| Crystal | Symmetry | System | Method | Remark | Result |
|---|---|---|---|---|---|
| a-Si:H supercell of composition H12Si108 (hydrogen atomic fraction 10%) | - | reaction Si-H + NH3 → Si-NH2 + H2 of one molecule with one Si-H bond, at one 1.5 Å bond picked as typical, with the attacked Si bonded to H at 1.50, Si at 2.35, Si at 2.36 and Si at 2.36 Å, and the leaving H to 1 Si | rev-vdW-DF2 on r²SCAN+rVV10 geometries | barely checked against measurements; a learned potential made the glass; probably about 0.2 eV too low, to judge by coupled cluster on molecules; the highest of 2 saddles | transition-state energy above the molecule's lowest state beside the bond 0.34 eV |
| bixbyite In2O3 | Ia-3 | Hf on In's site next to a vacancy of O, on the In site with 6 O neighbours at a mean 2.19 Å, net spin 0 μB at charge +3 and 1 μB at charge +2 | r2SCAN meta-GGA | the pair isn't bound at some charges; from an extrapolated curve; such values missed their lab check | Franck–Condon relaxation energy in charge state +2 after a vertical transition from charge state +3 0.45 eV; Huang–Rhys factor S for relaxation in charge state +2 from the geometry of charge state +3 21 |
| amorphous Ga-Zn oxide (Ga:Zn = 1:1) | - | Ga atom (bonded to 5 O; 3.95 Å from the defect) at an O vacancy holding one H (charge +1; as H on metal; the missing O was bonded to 1 Ga and 3 Zn; nearest metals Zn at 1.9 Å, Zn at 1.9 Å, Ga at 2.0 Å, Zn at 2.4 Å and Zn at 3.7 Å) | LAK on r²SCAN geometries | such values missed their lab check; a learned potential made the glass | quadrupole interaction constant C_Q of the ⁷¹Ga nucleus 20.8 MHz |
| wurtzite ZnO | P63mc | S on O's site next to S on O's site, in its lowest form at each charge | HSE06 hybrid DFT | the pair may not be bound; not checked against measurements | (0/2+) charge transition level above the VBM 0.58 eV; pressure coefficient of the energy separation from the VBM up to the (+2/0) level -15 meV/GPa; d[E_C − ε(+2/0)]/dP 31 meV/GPa |
| clean W(110) surface | - | C atom (in C5H7O2; bonded to H and 2 C, and to W of the surface) of the adsorbed product of the step Cu(acac)2 → Cu(acac)* + acac*, coverage 0.88 per nm² | r²SCAN ΔSCF on r²SCAN+rVV10 geometries | its lab check passed, but had no case like this; the product may have lower forms | C 1s binding energy (referenced to the Fermi level, calibrated to one measured line) 284.16 eV |
| H in place of one Si atom 3.8 Å below the Co/Si-terminated CoSi2(110) surface | - | - | r²SCAN+rVV10 on rescaled rev-vdW-DF2 geometries | the same calculation in rev-vdW-DF2 missed its lab check on pure metals | E_subst(H_Si) relative to ½ H2(g) and Si(s) 2.20 eV |
| Si(100)-(2×1), with one I on each dimer atom | - | etch step (*Si)2(*SiI)SiI + I(g) → Si-I-Si, with the radical bridging the two atoms whose bond has parted (I• breaking the Si-Si back bond), 1.18 nm² cell | r²SCAN+rVV10 | includes the strain of a crowded layer; its electronic state is in doubt; the saddle may be that of another motion | zero-point energy contribution to the activation energy from the adsorbed state -0.01 eV |
| one Mn adatom at the A step of Mg(0001), the step with a square microfacet | - | - | transition-state theory on r²SCAN+rVV10 | this method missed its lab check on barriers; the adatom is metastable, as it's lower once it enters or rearranges the surface | interlayer mass-transport rate per path, hopping mechanism, downward, at 25 °C 1.7e+07 s⁻¹; interlayer mass-transport rate per path, hopping mechanism, downward, at 100 °C 1.8e+08 s⁻¹; interlayer mass-transport rate per path, hopping mechanism, downward, at 250 °C 2.6e+09 s⁻¹; interlayer mass-transport rate per path, hopping mechanism, downward, at 400 °C 1.1e+10 s⁻¹ |